{"compound": "orthorhombic Sc2Ni2Si", "space_group": "Immm", "system": "Ga atom occupying a Si lattice site, 25% Ga doping", "method": "r²SCAN+rVV10", "density of states within about 0.4 eV of the Fermi level [states/eV per atom]": 0.690}
{"compound": "trigonal Ca2Zn6Si3", "space_group": "P31m", "system": "neutral Zn monovacancy (4-fold site), 33-atom host supercell", "method": "r²SCAN", "density of states within about 0.4 eV of the Fermi level [states/eV per atom]": 0.250}
{"compound": "cubic Ta6SnPb", "space_group": "F4132", "method": "HSE06", "density of states within about 0.4 eV of the Fermi level [states/eV per atom]": 0.733}
{"compound": "Pt3Sn4", "space_group": "R-3m", "system": "neutral Sn vacancy (6-fold site), 28-atom cell", "method": "LAK", "density of states within about 0.4 eV of the Fermi level [states/eV per atom]": 0.328}
{"compound": "Sc4AsSb3", "space_group": "Cmmm", "system": "Sn substituting for Sb (site 2 of 2), 1 in 12", "method": "PBEsol", "density of states within about 0.4 eV of the Fermi level [states/eV per atom]": 0.252}
{"compound": "orthorhombic cobalt sulfarsenide", "space_group": "Pmn21", "system": "O atom occupying a S lattice site, 1/8 substitution", "method": "LDA", "density of states within about 0.4 eV of the Fermi level [states/eV per atom]": 0.184}
{"compound": "tetragonal MnFeCo2", "space_group": "I-4m2", "system": "neutral Fe antisite on the Mn site, 32-atom host supercell", "method": "HSE12", "density of states within about 0.4 eV of the Fermi level [states/eV per atom]": 0.191, "spin polarisation near the Fermi level [%]": -15.97, "net spin moment of the cell [μB]": 81.76, "largest spin moment on one atom [μB]": 3.858}
{"compound": "trigonal ordered Zr0.5Ti1.5CS", "space_group": "P3m1", "system": "neutral Ti monovacancy (site 3 of 3), 32-atom host supercell", "method": "rev-vdW-DF2", "density of states within about 0.4 eV of the Fermi level [states/eV per atom]": 0.334}
{"compound": "Ca2Al3Ga5", "space_group": "C222", "method": "optB88-vdW", "density of states within about 0.4 eV of the Fermi level [states/eV per atom]": 0.299}
{"compound": "orthorhombic Mn2FePd3Ni6", "space_group": "Amm2", "system": "neutral Ni monovacancy (next to 2 Fe, 2 Mn, 4 Ni and 4 Pd), 24-atom host supercell", "method": "PBEsol", "density of states within about 0.4 eV of the Fermi level [states/eV per atom]": 0.968, "spin polarisation near the Fermi level [%]": -9.29, "net spin moment of the cell [μB]": 28.57, "largest spin moment on one atom [μB]": 3.562}
{"compound": "cubic NbNi5", "space_group": "F-43m", "method": "HSEsol", "density of states within about 0.4 eV of the Fermi level [states/eV per atom]": 0.473}
{"compound": "monoclinic HfNiGe2", "space_group": "P21/m", "method": "r²SCAN", "density of states within about 0.4 eV of the Fermi level [states/eV per atom]": 0.310}
{"compound": "ScZr2Zn3", "space_group": "P4/mmm", "system": "neutral Zn vacancy (next to 4 Sc and 4 Zr), 24-atom cell", "method": "HSE06", "density of states within about 0.4 eV of the Fermi level [states/eV per atom]": 0.591}
{"compound": "tetragonal MoSn2", "space_group": "I4/mcm", "method": "PBEsol", "density of states within about 0.4 eV of the Fermi level [states/eV per atom]": 0.494}
{"compound": "tetragonal Pt9Cu2In", "space_group": "P4/mmm", "system": "neutral Cu antisite on the Pt site (site 2 of 4), 24-atom host supercell", "method": "r²SCAN", "density of states within about 0.4 eV of the Fermi level [states/eV per atom]": 0.779}
{"compound": "tetragonal Mo2RuAl5", "space_group": "P4/mmm", "method": "TPSS", "density of states within about 0.4 eV of the Fermi level [states/eV per atom]": 0.700}
{"compound": "cubic iron monoaluminide", "space_group": "Pm-3m", "system": "Ir atom occupying a Fe lattice site, 1/16 substitution", "method": "vdW-DF-C09", "density of states within about 0.4 eV of the Fermi level [states/eV per atom]": 1.141, "spin polarisation near the Fermi level [%]": -60.65, "net spin moment of the cell [μB]": 10.5, "largest spin moment on one atom [μB]": 0.763}
{"compound": "tetragonal HfNbTi3C5", "space_group": "I4mm", "system": "Zr atom occupying a Hf lattice site, 1/5 substitution", "method": "r²SCAN", "density of states within about 0.4 eV of the Fermi level [states/eV per atom]": 0.211}
{"compound": "L12 NbRu3", "space_group": "Pm-3m", "method": "r²SCAN+SOC", "density of states within about 0.4 eV of the Fermi level [states/eV per atom]": 1.058}
{"compound": "hexagonal HfZrCTe", "space_group": "P63mc", "system": "I atom occupying a Te lattice site, 1/8 substitution", "method": "BEEF-vdW", "density of states within about 0.4 eV of the Fermi level [states/eV per atom]": 0.299}
{"compound": "CrRhAs", "space_group": "P31m", "system": "Cu substituting for Cr, 1 in 9", "method": "r²SCAN", "remark": "not the ground state", "density of states within about 0.4 eV of the Fermi level [states/eV per atom]": 0.477, "spin polarisation near the Fermi level [%]": 32.76, "net spin moment of the cell [μB]": 30.45, "largest spin moment on one atom [μB]": 3.615}
{"compound": "Co2AlSi2", "space_group": "P-3m1", "method": "N12-SX", "density of states within about 0.4 eV of the Fermi level [states/eV per atom]": 0.233}
{"compound": "orthorhombic La5Ir2Sn", "space_group": "Fmmm", "system": "Pb atom occupying a Sn lattice site, 1/4 substitution", "method": "MGGAC", "density of states within about 0.4 eV of the Fermi level [states/eV per atom]": 0.943}
{"compound": "rhombohedral Ag2Al3", "space_group": "R-3m", "system": "neutral Al monovacancy (next to 3 Ag and 9 Al), 35-atom host supercell", "method": "PBEsol", "density of states within about 0.4 eV of the Fermi level [states/eV per atom]": 0.349}
{"compound": "hexagonal Zr2InN", "space_group": "P63/mmc", "system": "Si atom occupying an In lattice site, 1/8 substitution", "method": "LDA", "density of states within about 0.4 eV of the Fermi level [states/eV per atom]": 0.401}
{"compound": "rhombohedral VTa3NbC5", "space_group": "R3m", "system": "Mo atom occupying a Ta lattice site (site 3 of 3), 16.7% Mo doping", "method": "optB88-vdW", "density of states within about 0.4 eV of the Fermi level [states/eV per atom]": 0.418}
{"compound": "mitrofanovite Pt3Te4", "system": "Li atom occupying a Pt lattice site (next to 3 Pt and 3 Te), 1/12 substitution", "method": "HSE12s", "density of states within about 0.4 eV of the Fermi level [states/eV per atom]": 0.284}
{"compound": "orthorhombic Zr2CuGe4", "space_group": "Cmcm", "system": "Si atom occupying a Ge lattice site (site 3 of 4), 12.5% Si doping", "method": "r²SCAN", "density of states within about 0.4 eV of the Fermi level [states/eV per atom]": 0.278}
{"compound": "monoclinic ordered Sn0.25Ge0.625Si0.125", "space_group": "Pm", "system": "As atom occupying a Sn lattice site (next to 2 Ge and 2 Si), 25% As doping", "method": "HSE06", "density of states within about 0.4 eV of the Fermi level [states/eV per atom]": 0.172}
{"compound": "LaYRh2Ge4", "space_group": "C2/m", "system": "neutral Rh vacancy, 32-atom cell", "method": "HSE06", "density of states within about 0.4 eV of the Fermi level [states/eV per atom]": 0.309}
{"compound": "Ge10Si5C", "space_group": "P1", "system": "neutral Ge vacancy (site 4 of 10), 32-atom cell", "method": "HISS", "remark": "doubtful: the average over energy may be far from the value at the Fermi level itself, and can even change the other way", "density of states within about 0.4 eV of the Fermi level [states/eV per atom]": 0.070}
{"compound": "tetragonal ScCu4P2", "space_group": "P42/mnm", "system": "neutral P monovacancy, 28-atom host supercell", "method": "HSE06", "density of states within about 0.4 eV of the Fermi level [states/eV per atom]": 0.233}